Crystal  Symmetry  Theory  V/N [Å³/atom]
GeRuSiO6  P42nm  r2SCAN meta-GGA  9.2